* baddeleyite (zirconium oxide), N$_\text{O}$–N$_\text{O}$ complex, ground-state structure at each charge state q: DD-r2SCAN (remark: the spin is unsure; the supercell may bias an open shell's anisotropy; not checked against measurements) change in formation energy per unit tensile biaxial strain in the (001) plane for charge state +2 with the Fermi level at the valence band maximum -34 meV/%, strain sensitivity of the charged-state formation energy at the VBM, q = +2, uniaxial tensile stress along [100], signed per unit tensile strain 8 meV/%
* monoclinic HfO2 in P21/c, N on O's site next to N on O's site, in its lowest form at each charge: r2SCAN (remark: the spin is unsure; the supercell may bias an open shell's anisotropy; not checked against measurements) change in formation energy per unit tensile biaxial strain in the (001) plane for charge state +2 with the Fermi level at the valence band maximum -54 meV/%, strain sensitivity of the charged-state formation energy at the VBM, q = +2, uniaxial tensile stress along [100], signed per unit tensile strain 11 meV/%
* beta-Ga2O3 in C2/m, Be on Ga's site next to F on O's site, in its lowest form at each charge: HSE06 (remark: the supercell may bias an open shell's anisotropy; not checked against measurements) change in formation energy per unit tensile biaxial strain in the (001) plane for charge state +1 with the Fermi level at the valence band maximum 35 meV/%, strain sensitivity of the charged-state formation energy at the VBM, q = +1, uniaxial tensile stress along [100], signed per unit tensile strain -10 meV/%